crystal & space group & functional & remark & E$_{f}$ [eV/atom] & experiment \\
\hline
monoclinic SrCF & No. 12 & RPA@r2SCAN & - & -2.2 & - \\
orthorhombic Mg$_{2}$CdZnSe$_{4}$ & No. 38 & r2SCAN+D3(BJ)-ATM & doubtful: it includes the strain energy of another functional's geometry & -1.1 & - \\
cubic SrCaAuP & No. 216 & HSE06 & - & -0.9 & - \\
monoclinic La$_{6}$As$_{2}$SbBiP$_{2}$ & No. 12 & TM & doubtful: it includes the strain energy of another functional's geometry & -1.4 & - \\
rhombohedral TlTaF$_{6}$ & No. 148 & LDA & - & -3.1 & - \\
Ru5Rh3 & Amm2 & LDA & doubtful: it includes the strain energy of another functional's geometry & 0.0 & - \\
NbCuZn & Cmcm & HSE06 & - & 0.1 & - \\
rhombohedral Ga$_{7}$As$_{6}$Sb & No. 160 & r2SCAN+D3(BJ)-ATM & doubtful: it includes the strain energy of another functional's geometry & -0.4 & - \\
orthorhombic Ga$_{2}$AlAs$_{3}$ & No. 21 & PBEsol & - & -0.4 & - \\
trigonal SnGe$_{3}$S$_{4}$ & No. 156 & rVV10 & - & -0.4 & - \\
tetragonal TaAg$_{2}$Cu$_{3}$ & No. 99 & HSE06 & - & 0.2 & - \\
monoclinic SrGaTaS$_{5}$ & No. 15 & WC & doubtful: it includes the strain energy of another functional's geometry & -1.1 & - \\
tetragonal HfNbSn & No. 107 & HSE06 & - & -0.3 & - \\
YCoAl2 & Cmcm & MACE-MPA-0 (machine-learned potential) & - & -0.5 & - \\
BaAl2PtSi & I4mm & HSE06 & - & -0.8 & - \\
orthorhombic Mn$_{3}$B$_{4}$ & No. 71 & RPA@PBEsol & doubtful: it includes the strain energy of another functional's geometry & -0.4 & formation enthalpy -236.4 kJ/mol, or -0.35 eV/atom (orthorhombic, 298 K) \\